(110) cubic TiFe surface (#221), d_slab = 12.4 Å by LDA → E_vac − E_F 4.5 eV
trigonal ordered Cd₀.₅Hg₀.₅S (#156), bromine substitutional on sulfur (BrS) (next to 3 Cd and 1 Hg), doped with 12.5% bromine by PBEsol → calculated energy of the lowest unoccupied state relative to the highest occupied state 0.000 eV
(11-20) hexagonal SiC surface (#187), d_slab = 10.8 Å by HSE03 → calculated bandgap 1.1 eV [measured: bulk SiC (4H, P63mc): band gap = 3.27 eV]
TaNbN2 (Pmm2), Se substituting for N (site 2 of 4), 1 in 12 by PBEsol → substitutional energy 5.1 eV